We ran transition-state theory on RPBE//r2SCAN+rVV10 on the etch step (*O)Si(CH3)3 + HCl(g) + H2O(g) → (*O)SiCl(CH3)2 + CH4(g) + H2O(g) (HCl replacing CH3, with H2O as the proton's relay) on α-cristobalite SiO2(101) with 2.4 OSiMe3 and 2.4 OH per nm² (1.63 nm² cell) (remark: r2SCAN+rVV10 missed its lab check on barriers; a higher saddle may lie on the way) and found that its log10(k/s⁻¹) from the adsorbed state at 25 °C is -29.3, its log10(k/s⁻¹) from the adsorbed state at 250 °C is -11.3 and its log10(k/s⁻¹) from the adsorbed state at 600 °C is -1.7.
We ran transition-state theory on HSE06-D3(BJ)//r2SCAN+rVV10 on the reaction PH3(g) → PH2* + H* (dissociative adsorption) at the two atoms of one dimer (bare Ge and bare Ge) on clean 2×1 surface of pseudomorphic Si0.5Ge0.5(001) with the Si in-plane lattice parameter (in-plane strain −2.0%) (surface cell area 2.36 nm²) (remark: r2SCAN+rVV10 missed its lab check on barriers; one random arrangement of the alloy; the adsorbed state is at another site) and found that its log10(k/s⁻¹) from the adsorbed state at 400 °C is 3.1, its log10(k/s⁻¹) from the adsorbed state at 600 °C is 5.2, its log10(k/s⁻¹) from the adsorbed state at 800 °C is 6.6 and its log10(k/s⁻¹) from the adsorbed state at 1000 °C is 7.6.
We ran transition-state theory on r2SCAN+rVV10 on the etch step (*Si)2(*SiH)Si(NH2) + HF(g) + H2O(g) → (*Si)(*SiH)SiF(NH2) + *SiH + H2O(g) (HF breaking the Si-Si back bond, with H2O as the proton's relay) on (100)-oriented silicon (2×1 surface, 1 NH2 + 1 H on each dimer, all NH2 on one side of the dimer row) (1.18 nm² supercell) (remark: this method missed its lab check on barriers) and found that its log10(k/s⁻¹) for barrier crossing from the adsorbed state at 25 °C is -17.7, its log10(k/s⁻¹) for barrier crossing from the adsorbed state at 250 °C is -4.9 and its log10(k/s⁻¹) for barrier crossing from the adsorbed state at 600 °C is 1.9.
We ran transition-state theory on rev-vdW-DF2//r2SCAN+rVV10 on the etch step *TiF3 + *F → TiF4(g) (the Ti is an adatom, and takes F from the terrace) on F-covered Ti(0001) (3.4 F atoms per nm² on the terrace) (surface unit cell of 1.19 nm²) (remark: not checked against measurements; a higher saddle may lie on the way; its electronic state is in doubt; r2SCAN+rVV10's magnetism here may be an artefact; the products lie above the transition state) and found that its log10 k for crossing the barrier at 25 °C (k in s⁻¹) is 4.6, its log10 k for crossing the barrier at 250 °C (k in s⁻¹) is 8.3 and its log10 k for crossing the barrier at 600 °C (k in s⁻¹) is 10.2.
We ran transition-state theory on HSE06-D3(BJ)//r2SCAN+rVV10 with a CCSD(T) cluster correction on the reaction H* + H* → H2(g) (recombinative desorption) at neighbouring atoms of two dimers in one row (Si-H and C-H) on hydrogen-terminated Si(001)-2×1 surface (surface cell area 2.36 nm²) (remark: r2SCAN+rVV10 missed its lab check on barriers) and found that its log10 k (k in s⁻¹) at 400 °C is -10.5, its log10 k (k in s⁻¹) at 600 °C is -5.0, its log10 k (k in s⁻¹) at 800 °C is -1.5 and its log10 k (k in s⁻¹) at 1000 °C is 1.0.
We ran transition-state theory on HSE06-D3(BJ)//r2SCAN+rVV10 with a CCSD(T) cluster correction on the etch step (*N)2SiF2 + HF(g) + H2O(g) → (*N)SiF3 + *NH + H2O(g) (HF breaking the Si-N back bond, with H2O as the proton's relay; once the site has reacted with 1 HF) on a-Si3N4 surface at coverages of 4.3 nm⁻² for NH2 and 4.3 nm⁻² for NH (Si site with initial bond lengths Si-F 1.59, 1.61 Å and Si-N 1.73, 1.75 Å, breaking the 1.73 Å bond, 1.16 nm² cell) (remark: r2SCAN+rVV10 missed its lab check on barriers; its edge-sharing tetrahedra may be unusually reactive; one patch of a glass that a learned potential made; one site of one small amorphous model; the surface is metastable, as it has a lower form) and found that its log10(k/s⁻¹) for barrier crossing from the adsorbed state at 25 °C is -13.2, its log10(k/s⁻¹) for barrier crossing from the adsorbed state at 250 °C is -2.7 and its log10(k/s⁻¹) for barrier crossing from the adsorbed state at 600 °C is 2.9.
We ran transition-state theory on r2SCAN+rVV10 on the reaction PH2* → PH* + H* (decomposition of an adsorbed fragment; the group's H moves to a surface Ge atom that is two bonds from its site, and its P atom bonds to a surface Ge atom that is two bonds from its site) at the two atoms of one dimer (Ge-PH2 and Ge-H) on otherwise clean Ge(001)-2×1, strained by −1.5% in its plane (2.48 nm² cell) (remark: this method missed its lab check on barriers; a state with two lone dangling bonds may have a lower, spin-polarized form; its electronic state is in doubt; the path was followed in a higher electronic state) and found that its log10 k (k in s⁻¹) at 300 °C is 1.0, its log10 k (k in s⁻¹) at 400 °C is 2.8 and its log10 k (k in s⁻¹) at 500 °C is 4.2.
When the reaction Si2H6(g) → Si2H5* + H* (dissociative adsorption; Si2H5 goes to the Ge atom and H to the Si atom) at the two atoms of one dimer (bare Si and bare Ge) on clean 2×1 surface of pseudomorphic Si0.75Ge0.25(001) with the Si in-plane lattice parameter (in-plane strain −1.0%) (surface cell area 2.36 nm²) is calculated with transition-state theory on HSE06-D3(BJ)//r2SCAN+rVV10 (remark: r2SCAN+rVV10 missed its lab check on barriers; one random arrangement of the alloy), the log10(k/s⁻¹) from the adsorbed state at 800 °C is 10.0 and the log10(k/s⁻¹) from the adsorbed state at 1000 °C is 10.3.
We ran transition-state theory on RPBE//r2SCAN+rVV10 on the reaction O-H* + O-MoCl4* → (O)2MoCl3* + HCl (later ligand exchange; following O-H* + MoCl5 → O-MoCl4* + HCl; the grafted Mo is bonded to one O of the surface) on hydroxylated α-Al2O3(0001), with 15.3 bridging OH per nm² (1.37 nm² cell) (remark: r2SCAN+rVV10 missed its lab check on barriers) and found that its log10 k (k in s⁻¹) at 100 °C is -4.6, its log10 k (k in s⁻¹) at 200 °C is -1.1, its log10 k (k in s⁻¹) at 300 °C is 1.1 and its log10 k (k in s⁻¹) at 400 °C is 2.7.